Computed values

Formula, System, Theory, Remark, "log10 of the net turnover frequency in s⁻¹ at 150 °C, neglecting competing reactions", "log10 of the net turnover frequency in s⁻¹ at 250 °C, neglecting competing reactions", "log10 of the net turnover frequency in s⁻¹ at 350 °C, neglecting competing reactions", "log10 of the net turnover frequency in s⁻¹ at 450 °C, neglecting competing reactions"
a-HfO2 with an OH site density of 6.7 sites/nm², "reaction Hf(MeCp)2Me(OMe) → Hf(MeCp)2(OMe)* + Me* (Hf(MeCp)2Me(OMe) = methoxo(methyl)bis(methylcyclopentadienyl)hafnium), 1.19 nm² cell, gas at 10 Pa", transition-state theory on optB88-vdW//r2SCAN+rVV10, "r2SCAN+rVV10 missed its lab check on sticking probabilities; a lower path may exist; one patch of a glass that a learned potential made; other bonds change too; the product can fall back, so it assumes a further step that takes 1 s; with estimated vibrations", -10.2, -8.3, -9.4, -10.5